Calculated properties

compound, case, functional, remark, result
pristine Cu(110), "reaction Ru(tmm)(CO)3 → Ru(CO)3* + tmm* (Ru(tmm)(CO)3 = tricarbonyl(trimethylenemethane)ruthenium), surface cell area 1.08 nm²", optB88-vdW//r2SCAN+rVV10, r2SCAN+rVV10 missed its lab check on barriers; a higher saddle may lie on the way; crowded by its periodic images; the adsorbed molecule has a nearly broken bond, transition-state energy relative to the adsorbed state 0.30 eV
m-HfO2(-111) with surface hydroxyls present as bridging OH (2.3 nm⁻²) and terminal OH (2.3 nm⁻²), "reaction Ru(tmm)(CO)3 → Ru(tmm)(CO)2* + CO (Ru(tmm)(CO)3 = tricarbonyl(trimethylenemethane)ruthenium) at a full inhibitor layer of (dimethylamino)trimethylsilane (bound by SiMe3(NMe2) + H* → SiC3H9* + C2H7N; 3.1 per nm²), surface cell area 1.31 nm²", rev-vdW-DF2//r2SCAN+rVV10, "not checked against measurements; from a constrained structure, not a true saddle", "transition-state energy relative to the separated reactants 4.61 eV; transition-state energy relative to the adsorbed state 4.97 eV; shift of the transition-state energy by the inhibitor, inhibited less uninhibited surface, each at its best site 3.81 eV"
"dried amorphous SiO2, with strained, exposed Si and 1.4 free OH per nm²", "reaction C6H6N* + H2 → aniline + H* at a full inhibitor layer of aniline (bound by aniline → C6H6N* + H*; 1.4 per nm²), 1.45 nm² cell, gas at 10 Pa", transition-state theory on rev-vdW-DF2//r2SCAN+rVV10, r2SCAN+rVV10 missed its lab check on layers' densities and losses; a higher saddle may lie on the way; a lower path may exist; one patch of a glass that a learned potential made; the slab has a lower form, "log10(r_net / s⁻¹) per site at 150 °C, competing reactions neglected -24.4; log10(r_net / s⁻¹) per site at 250 °C, competing reactions neglected -19.2; log10(r_net / s⁻¹) per site at 350 °C, competing reactions neglected -15.7; log10(r_net / s⁻¹) per site at 450 °C, competing reactions neglected -13.2"
pristine W(110), "reaction C4H11O3Si* + H2 → Si(nBu)(OH)3 + H* at a full inhibitor layer of butyltrihydroxysilane (bound by Si(nBu)(OH)3 → SiC4H11O3* + ½ H2; 5.4 per nm²), surface cell area 1.48 nm²", r2SCAN+rVV10, this method missed its lab check on layers' densities and losses; a higher saddle may lie on the way, transition-state energy relative to the separated reactants 1.41 eV; maximum barrier from a local minimum on the reaction path 1.68 eV
pristine Ru(0001), "reaction Ni(dmap)2 → Ni(dmap)* + dmap* (Ni(dmap)2 = bis(1-dimethylamino-2-propoxo)nickel), surface cell area 1.57 nm²", rev-vdW-DF2//r2SCAN+rVV10, not checked against measurements; its electronic state is in doubt, "reaction energy from the separated reactants to the adsorbed products, with the surface annealed -3.51 eV"
clean TiN(100), "reaction ZnEt2 → ZnEt* + Et* (ZnEt2 = diethylzinc) at a full inhibitor layer of butanethiol (bound by BuSH → C4H9S* + ½ H2; 5.6 per nm²), less one molecule per cell,, lateral cell area 1.78 nm², under 10 Pa of gas", transition-state theory on rev-vdW-DF2//r2SCAN+rVV10, "not checked against measurements; from a constrained structure, not a true saddle; other bonds change too; the inhibitors move aside, over an unknown barrier; the reference layer relaxed to a lower form; the top may be a constrained point on the way into the layer; with estimated vibrations", "log10 of the first-order rate constant for reaction of the adsorbed species, in s⁻¹, at 250 °C 2.7"